Calculated properties

| Formula | Space group | System | Functional | Remark | Result |
|---|---|---|---|---|---|
| reaction Al(CH3CH(CH2)CH3)2(iPr-amd)* → Al(CH3CH(CH2)CH3)(iPr-amd)* + CH3CH(CH2)CH3* on Al-terminated Ni2Al3(10-11) | - | iPr-amd: N,N'-diisopropylacetamidinate | r2SCAN+rVV10//rev-vdW-DF2 | this method puts whole depositions too far uphill | reaction energy relative to isolated adsorbed species, without coadsorbate interactions -1.29 eV |
| tetragonal SrTiO3 | I4/mcm | Al on Ti's site next to a vacancy of O, charge +1, on the O site with 2 Ti at 1.96 Å and 4 Sr at 2.76 Å, atom: Al with 5 O at 1.78 to 1.90 Å, part of the defect | r2SCAN ΔSCF | such values missed their lab check, which had only other elements | Al 2p core-level shift with respect to Al_Ti in the -1 charge state 0.00 eV; initial-state term of ΔE_B(Al 2p) (reference: Al on the Ti site, defect charge -1) 0.00 eV; core-hole screening contribution to the Al 2p binding-energy shift with respect to substitutional Al_Ti with charge -1 0.00 eV |
| gaseous MoCpMe | - | name: (cyclopentadienyl)(methyl)molybdenum | binary-encounter-Bethe (BEB) theory on G0W0 levels//ωB97X-D3(BJ) | not checked against measurements | total electron ionization cross section at 50 eV 22.6 Å²; total electron ionization cross section at 70 eV 23.2 Å²; total electron ionization cross section at 100 eV 22.2 Å²; total electron ionization cross section at 200 eV 17.2 Å²; total electron ionization cross section at 500 eV 9.94 Å²; total electron ionization cross section at 1000 eV 5.99 Å² |
| single W adatom on Ti-substituted Ru(0001) (Ti in 1/4 of the top layer) | - | - | PBEsol | the same calculation in r2SCAN+rVV10 missed its lab check on metal adatoms; the added element's arrangement is assumed | ΔE_ads from the free atom (negative = exothermic) -8.171 eV |
| cubic BN (F-43m) containing 2.7×10²¹ cm⁻³ substitutional Ge on N sites (3.12% site fraction) | - | periodic array of neutral dopants, at the undoped r2SCAN lattice, site symmetry 3m, no spin-orbit coupling | LAK on r2SCAN geometries | not checked against measurements; another form is close in energy, and other methods may prefer it | computed band center of the lowest spin-minority impurity band in the band gap, measured from the valence band maximum 2.10 eV; computed bottom of the lowest in-gap impurity band (minority spin) above the VBM 1.86 eV; computed upper band edge of the lowest minority-channel dopant band within the bandgap, referenced to the VBM 2.37 eV; occupied fraction of the lowest minority-spin defect band inside the band gap 100 %; germanium share of the lowest minority-spin impurity-derived band in the band gap 35 %; contribution of the neighbors of Ge to the lowest minority-spin impurity band in the gap 29 % |
| intermediate complex in the ligand exchange WBr₅ + TiCl₄ → WBr₄Cl + TiBrCl₃ in the gas phase | - | doublet, with both the old and the new bonds | ωB97M-V//ωB97X-D3(BJ) | not checked against measurements; strong spin-orbit coupling is left out | 298 K enthalpy referenced to the isolated reactants -25.6 kJ/mol |
| a-GaZnO (Ga:Zn = 1:2) | - | Zn atom (bonded to 4 O; 2.50 Å from the defect) at interstitial H (charge -1; as a hydroxyl; nearest metals Ga at 2.4 Å, Zn at 2.5 Å, Zn at 2.5 Å, Zn at 2.7 Å and Zn at 2.7 Å) | HSE06 on r2SCAN geometries | such values missed their lab check; a learned potential made the glass; metals trap two of the electrons, and in HSE06 such forms are almost never as stable as charge +1; includes a lasting rearrangement of the glass | C_Q (e²qQ/h) of ⁶⁷Zn 15.4 MHz |
| the third transition state in the aqueous cleavage of the Ge-N bond of GeF3-NH2 (a cluster model of the oxidised surface of a nitride of Ge) by water | - | 3 further explicit waters, in pure water, associative path; at this point: 2 H transfers | ωB97M-V/SMD//B3LYP-D4 | - | Ge–N(leaving group) Wiberg bond index 0.77; partial charge on the central Ge from IAO population analysis 1.82 e; IAO atomic charge on the departing N atom -0.93 e |
| 4H-silicon carbide | - | boron–sulfur complex (B_{Si}–S_{C}), 4H polytype, charge 0, spin 1/2, on the hexagonal site of C and the hexagonal site of Si, about Cs symmetry, nucleus: C with 4 Si at 1.84 to 1.89 Å, 1.84 Å from the atom with the most spin | HSE06 | the cell is far too small for this state; sensitive to the k-mesh; rough, as it's sensitive to the k-mesh | smallest-magnitude principal value of the ¹³C hyperfine tensor 37.3 MHz; middle principal component of the carbon-13 HFC tensor (ordered by magnitude) 38.8 MHz; largest-magnitude principal value of the ¹³C hyperfine tensor 39.3 MHz; core spin-polarisation contribution to the ¹³C Fermi contact term 2.29 MHz |
| vapor-phase conversion of Hf(CH₃O)₄ and Zn(C₂H₅)₂ into Hf(C₂H₅)(CH₃O)₃ and Zn(C₂H₅)(CH₃O) by exchange of ligands | - | - | ωB97M-V//ωB97X-D3(BJ) | not checked against measurements | enthalpy of reaction at 298 K 106.9 kJ/mol; Gibbs free energy of reaction at 100 °C and 1 bar 97.0 kJ/mol; Gibbs free energy of reaction at 200 °C and 1 bar 93.8 kJ/mol; Gibbs free energy of reaction at 300 °C and 1 bar 90.6 kJ/mol; Gibbs free energy of reaction at 400 °C and 1 bar 87.3 kJ/mol |
| wurtzite ZnO | P63mc | Rh on Zn's site, charge +2, spin 1/2, about Cs symmetry, nucleus: O with 3 Zn at 2.02 to 2.03 Å and 1 Rh at 2.05 Å, 2.05 Å from the atom with the most spin | HSE06 | - | smallest-magnitude principal value of the ¹⁷O hyperfine tensor -0.85 MHz; intermediate-magnitude principal value of the ¹⁷O hyperfine tensor 2.56 MHz; largest-magnitude principal value of the ¹⁷O hyperfine tensor -5.00 MHz; core-polarization contribution to the ¹⁷O isotropic hyperfine coupling constant 0.01 MHz |
| gas-phase dissociative ionization e⁻ + W(C2Me2)(CO)5 → W(CO)5⁺ + MeC≡CMe + 2 e⁻ | - | C2Me2: 2-butyne | B2GP-PLYP-D3(BJ)//ωB97X-D3(BJ) | not checked against measurements | reaction threshold energy from thermochemistry at 0 K 9.84 eV |